First-principles data

As1 Cu1 I1 La1 in P-3m1, No. 164
functional: r²SCAN
εs: 12

TlMgCl3 in Pm-3m
functional: r²SCAN+rVV10
εs: 25

Cd2 Cl3 in C2/m, No. 12
functional: r²SCAN+rVV10
εs: 8

Al1 As2 Cu1 Li2 in Ibam, No. 72
functional: r²SCAN+rVV10
εs: 23

Ba1 Fe1 H7 Na1 in C2221, No. 20
functional: r²SCAN
εs: 9

Cu1 La1 Se1 Te1 in P3m1, No. 156
functional: r²SCAN
εs: 15

F6 Si1 Sn1 in P1, No. 1
functional: r²SCAN
εs: 28

K3LiAu2P2 in C2/m
functional: r²SCAN+rVV10
εs: 14

barium tetrafluoroborate (Ba(BF4)2) in I4/m, No. 87
functional: r²SCAN+rVV10
εs: 4

Ga2 S1 Se2 in Imm2, No. 44
functional: r²SCAN+rVV10
εs: 10

potassium pentafluoroantimonate (K2SbF5) in Cmcm, No. 63
functional: r²SCAN+rVV10
εs: 7

K2 O6 U1 Zr1 in Fm-3m, No. 225
functional: LDA
εs: 24

orthorhombic calcium silicon nitride
functional: r²SCAN
εs: 15

K1 S8 Sb5 in Pc, No. 7
functional: r²SCAN+rVV10
εs: 35

Dy1 Li1 O2 in P21/c, No. 14
functional: r²SCAN
εs: 12

Ge2 O6 Si1 in P-31m, No. 162
functional: r²SCAN
εs: 14